Within HSE06 ΔSCF on r2SCAN+rVV10 geometries, a surface Hf atom (bonded to 6 O, and to N of the adsorbate; 3.2 Å below the adsorbate-free surface's top heavy atom) beside intact adsorbed MeNH2 on amorphous HfO2 with 6.7 OH groups/nm² (surface coverage 0.84 nm⁻²) (remark: its lab check passed, but had no case like this; one small patch, and a learned potential made the glass; less sure for a transition metal in a compound) is found to have a core-level Hf 4f7/2 binding-energy shift (relative to the substrate's own line) of 0.23 eV.
Within HSE06-D3(BJ)//r2SCAN+rVV10, the reaction Ge-H* + ZrCl4 → Ge-Cl* + ZrHCl3 (ligand's swap with surface hydrogen) on Ge(100)-2×1 with both atoms of every dimer capped by a single H (lateral cell area of 1.28 nm²) (remark: not checked against measurements) is found to have an adsorption energy before reaction (negative if bound) of -0.81 eV, a reaction energy (from the separated reactants to the separated products) of 1.27 eV, a reaction energy (from the separated reactants to the adsorbed products, before desorption) of 0.25 eV and a desorption energy of the gaseous product of 1.02 eV.
Rh on Ga's site in zinc-blende GaAs (F-43m) (net spin 0 μB at charge +2 and 1 μB at charge +1) was studied in DFT-HSE06 (remark: one charge would lose its carrier to a band), where its transition level above valence band (+2/+1) equals -0.01 eV and its transition level below conduction band (+2/+1) equals 1.36 eV.
oxygen-deficient Hf0.5Zr0.5O2 in the antipolar Pbca phase, with 1.56% of oxygen sites empty and no charge compensation (lattice-matched to the polar phase's (001) plane under +2% biaxial strain, own minimum-energy orientation, cation disorder from a single Hf16Zr16O63 SQS) was studied in HSE06 on r2SCAN+rVV10 geometries (remark: not checked against measurements), where its highest filled level relative to the polar Pca21 film's (aligned at the anions) equals -0.07 eV and its lowest empty level relative to the polar Pca21 film's (aligned at the anions) equals -0.07 eV.
Within HSE06 on r2SCAN geometries, an O atom (bonded to 2 In and 1 Ga; 2.79 Å from the defect) at interstitial H (charge +1; as a hydroxyl; nearest metals Zn at 2.4 Å, Ga at 2.4 Å, In at 2.4 Å, In at 2.5 Å and Zn at 2.6 Å) in amorphous phase of In-Ga-Zn-O with 5:1:3 cation stoichiometry (remark: such values missed their lab check; a learned potential made the glass) is found to have a quadrupole coupling C_Q of ¹⁷O of 5.66 MHz.
A C atom (bonded to O and Mo, and to O of the surface) of intact adsorbed Mo(CO)6 on pristine β-Ga2O3(010) (surface coverage 0.73 nm⁻²) was studied in r2SCAN on r2SCAN+rVV10 geometries (remark: the surface is metastable, as it has a lower form; less sure, as electrons probably drifted into a level that the hole pulls down), where its Bader charge of C (with the core hole, counting its charge) equals 0.35 e and its adsorbate's gain of Bader electrons with the core hole (which overstates the charge transfer) equals 0.80.
Vacancy-mediated La diffusion in Mo3Al (Pm-3n) (replacing molybdenum, with a molybdenum-site vacancy as its partner) was studied in DFT-r2SCAN, where its Bader charge of La (in the lowest state) equals 0.84 e, its magnetic moment of La (in the lowest state) equals 0 μB, its relaxation volume (in the lowest state) equals 6.6 Å³, its shortest La-Al distance (in the lowest state) equals 2.78 Å and its shortest La-Mo distance (in the lowest state) equals 2.90 Å.
Within HSE06 on r2SCAN+rVV10 geometries, vacancy-compensated Y-doped Pca2₁ ZrO2, Y on 12.5% of cation sites and vacancies on 3.12% of O sites ((001) film, in-plane biaxial strain +2%, a single quasi-random Zr28Y4O62 configuration) (remark: not checked against measurements; a more distorted form of the stress-free polar phase is lower) is found to have a calculated band gap (counting any defect levels) of 4.93 eV.
Within HISS + one-dimensional multiphonon theory with HSE06 coupling, a substitutional Pt impurity at the Ti site (PtTi) in rutile titanium dioxide (P42/mnm) (spin state with total moment 2 μB for defect charge +2 and 1 μB for defect charge +1) (remark: the spin is unsure; the carrier changes its orbital on the way; depends on the cell's size; the host also self-traps holes; from an extrapolated curve; such values missed their lab check badly, and real capture can be far faster) is found to have a direct multiphonon capture cross-section at 300 K (hole capture at charge +1) of 2e-15 cm².
Within DFT-r2SCAN, TiSi2 (Cmcm) (C49 structure, axes a < c < b, in tension along [010], other stresses relaxed) is found to have a stiffness of the softest long-wavelength acoustic wave (at 22.5% tensile strain) of 12.6 GPa.
Ge–O bond cleavage of the Ge(GeH3)(OH)2–OGeH3 cluster (native GeOx model) by H3PO4 in water (associative pathway, 3 additional explicit waters, etchant concentration 1 mol/L) was studied in PBE0-D3(BJ)/SMD//B3LYP-D4 (remark: this method missed its lab check), where its Gibbs energy of the reactant complex relative to the separated reactants (25 °C) equals -1.2 kJ/mol, its Gibbs energy of the first transition state relative to the separated reactants (Ge-O forms and H transfer, 25 °C) equals 44.6 kJ/mol, its Gibbs energy of the intermediate relative to the separated reactants (adduct, 25 °C) equals 29.2 kJ/mol and its Gibbs energy of the product complex relative to the separated reactants (25 °C) equals 10.3 kJ/mol.
The reaction O-H* + Co(EtCp)2 → O-Co(EtCp)* + EtCpH (first ligand exchange) on α-cristobalite SiO2(101) with single silanols (one OH per surface Si) at 4.9 per nm² (lateral cell area of 1.63 nm²) was studied in HSE06-D3(BJ)//r2SCAN+rVV10 (remark: not checked against measurements; its electronic state is in doubt), where its reaction energy (from the separated reactants to the separated products) equals 0.12 eV, its reaction energy (from the separated reactants to the separated products, at the best site found) equals -0.20 eV and its desorption energy of the gaseous product equals 0.31 eV.
An In atom (with a share of the trapped electrons; neighbours O at 2.14, 2.22, 2.24 and 2.46 Å; nearest metal Zn at 2.69 Å; 2.37 Å from the defect) at an O vacancy (charge 0; the missing O was bonded to 1 In and 3 Zn; nearest metals Zn at 1.7 Å, In at 2.4 Å, Zn at 2.4 Å, Zn at 2.7 Å and Zn at 3.0 Å) in a-In-Zn-O (cation ratio In:Zn = 1:2) was studied in r2SCAN ΔSCF (remark: not checked against measurements; a learned potential made the glass), where its core-level In 3d binding-energy shift (relative to its element's mean in the defect-free film) equals 0.08 eV.
The F–H complex (F_O–H_i) in cubic yttria (charge -1, spin 1/2, about C1 symmetry, nucleus: Y with 6 O at 2.25 to 2.38 Å, 3.75 Å from the atom with the most spin) was studied in PBEsol on HSE06 geometries, where its net spin on the atom (in its Voronoi cell) equals 0.119 electrons.
Within RPBE on r2SCAN geometries, Cd migration by the vacancy mechanism in NbN (P-6m2) (on Nb's site, paired with a vacancy of Nb, rich limits set by the pure elements or spontaneous vacancies, ignoring other compounds) (remark: the same calculation in r2SCAN missed its lab check; diffusion in real samples may be far faster) is found to have an activation energy of diffusion with equilibrium vacancies (Nb-rich) of 5.45 eV and an activation energy of diffusion with equilibrium vacancies (N-rich) of 3.54 eV.
the reaction AlH3(N(CH3)3)* → AlH2(N(CH3)3)* + H* on Ru(0001) precovered with 1.3 hfac per nm² (1.59 nm² cell, hfac: hexafluoroacetylacetonate) was studied in r2SCAN+rVV10//rev-vdW-DF2 (remark: the same calculation in rev-vdW-DF2 missed its lab check on clean surfaces' barriers; it may split as it lands), where its activation barrier from the adsorbed reactant equals 0.10 eV.
Within rev-vdW-DF2, the reaction H2O2* → 2 OH* on Mo(110) precovered with 2.3 acac per nm² (1.75 nm² cell, acac: acetylacetonate) (remark: this method missed its lab check on clean surfaces' barriers; the layer has a lower arrangement that the search missed; no saddle, as the path falls straight to the products; a reactant or product has no intact minimum) is found to have an energy of the proposed path's top relative to the gas-phase reactant of -1.01 eV.
An O atom (bonded to 1 In, 2 Ga and 1 Zn; to 1 In, 1 Ga and 1 Zn without the defect; 2.67 Å from the defect) at an O vacancy with one H 4.0 Å away (charge +1; as H on metal; the missing O was bonded to 1 In and 2 Zn; the metals nearest to the vacant site are Zn at 1.8 Å, In at 2.2 Å, Zn at 2.3 Å, In at 2.8 Å and Ga at 3.1 Å) in a-InGaZnO4 obtained at a quenching rate of 270 K ps⁻¹ was studied in DFT-r2SCAN (remark: not checked against measurements; a learned potential made the glass; includes a lasting rearrangement of the glass; without the cell's charged background, about 0.2 eV higher per unit of positive charge; with the core hole its sign may differ), where its initial-state O 1s binding-energy shift (relative to its element's mean in the defect-free film) equals 0.18 eV and its initial-state O 1s binding-energy shift (relative to the same atom without the defect) equals -0.04 eV.
A Cl atom (in Cl3Ta; bonded to Ta) of the adsorbed product of the step O-H* + O-TaCl4* → (O)2TaCl3* + HCl (earlier: TaCl5 binds at O-H and loses Cl as HCl) on (0001)-oriented α-Al2O3 with its surface hydroxylated to 15.3 bridging OH per nm² (surface coverage 0.73 nm⁻²) was studied in r2SCAN ΔSCF on r2SCAN+rVV10 geometries (remark: its lab check passed, but had no case like this; the product may have lower forms), where its core-level Cl 2p3/2 binding energy (from the vacuum level of the adsorbate-free surface, calibrated to one measured line) equals 203.25 eV.
an intermediate species in the gas-phase formation of Ru(SiClF2)Cl(CO)3 from RuCl2(CO)3 and SiF2 via insertion (2S+1 = 1, both reactant-side and product-side bonds present) was studied in ωB97X-D3(BJ), where its Ru-Cl distance (bond that the reaction breaks) equals 2.59 Å, its Ru-Cl Mayer bond order (bond that the reaction breaks) equals 0.39, its Ru-Si distance (bond that the reaction forms) equals 2.27 Å, its Ru-Si Mayer bond order (bond that the reaction forms) equals 0.93, its Si-Cl distance (bond that the reaction forms) equals 2.14 Å and its Si-Cl Mayer bond order (bond that the reaction forms) equals 0.89.
Within PBE0-D3(BJ)/SMD//B3LYP-D4, neutral hydrolysis of the Mo–N bond of MoO2(OH)-NHMoO2OH (a model cluster for the oxidized molybdenum nitride surface) in water (extra explicit H2O: 3, medium: pure water, reaction: hydrolysis) (remark: this method missed its lab check; includes the metal's uptake of water; the metal may hold too few waters; forms with a further bridge, which can be much lower, were left out) is found to have a Gibbs energy of the reactant complex relative to the separated reactants (25 °C) of -13.2 kJ/mol, a Gibbs energy of the transition state relative to the separated reactants (Mo-N breaks, 25 °C) of -10.8 kJ/mol and a Gibbs energy of the product complex relative to the separated reactants (25 °C) of -74.7 kJ/mol.
Within r2SCAN+rVV10, a free-standing (0001) film of 6 cation layers cut from hexagonal (P-3m1) La2O3 (indexed on a 3.9 × 3.9 × 6.1 Å cell, 2×2 cell, bare) (remark: not checked against measurements) is found to have a mean bond length of O bound to 3 cations (at the surface) of 2.35 Å and a mean Bader charge of O bound to 3 cations (at the surface) of -1.37 e.
Within r2SCAN-D4/SMD//B3LYP-D4 with no outer waters and a literature proton hydration energy, the aqueous equilibrium [Co(C6H6O7)(H2O)3]⁺ ⇌ [Co(C6H5O7)(H2O)3] + H⁺ (ligand, in any protonation state: citrate) (remark: the same calculation in ωB97M-V/SMD missed its lab check; the method's mean absolute error on like measurements is 4.0 log units; a species may have a lower form) is found to have a pKa at 25 °C of -4.5.
Within PBEsol (partly with r2SCAN force constants) + T-matrix and Boltzmann transport, a substitutional B impurity at the N site (BN) in wurtzite gallium nitride (net charge -1, 1 unpaired e⁻, 1E20 defects/cc, free-carrier scattering omitted) (remark: the same calculation in r2SCAN missed its lab check on dopants that give free carriers; leaves out scattering by the defect's spin or reorientation; the change in the bonds probably reaches beyond the atoms calculated; from a small supercell, whose images affect the defect strongly) is found to have a mean phonon-defect scattering rate from the mass change alone (1 THz) of 9.8e-05 ns⁻¹, a mean phonon-defect scattering rate from the mass change alone (1.5 THz) of 0.00049 ns⁻¹, a mean phonon-defect scattering rate from the mass change alone (2 THz) of 0.0015 ns⁻¹, a mean phonon-defect scattering rate from the mass change alone (3 THz) of 0.0075 ns⁻¹, a mean phonon-defect scattering rate from the mass change alone (4 THz) of 0.030 ns⁻¹ and a mean phonon-defect scattering rate from the mass change alone (6 THz) of 0.041 ns⁻¹.